According to HSE06, interstitial O near the SiO2/4H-SiC interfaces on both polar faces (interface 1, SiO2 against the Si face ((0001)) of 4H-SiC, 0.3 Å into the 4H-SiC, bonded to 1 C and 1 Si when charged 0, to 4 Si when charged -2) (remark: one site in one model; its depth differs with its charge) has a net magnetic moment (spin only) in charge state -1 of 1 μ_B, a nearest-neighbor distance of the O atom, to Si, charge state -1 of 1.755 angstrom, an intrinsic atomic orbital charge, O atom, q = -1 of -0.78 e and a largest atomic Hirshfeld spin population, on C, charge state -1 of 0.33 μ_B.